* near-interfacial O vacancy in the am-Al$_{2}$O$_{3}$/SnO(001) heterostructure, 4.9 Å into the amorphous Al2O3 from interface 2, at a site bonded to 3 Al: r²SCAN+rVV10 (remark: one site in one model; one charge is only metastable; a lower structure may be missing; the same calculation in HSE06 missed its lab check) transition level above valence band of SnO (+2/+1) 0.52 eV, transition level above valence band of SnO (+2/0) 0.03 eV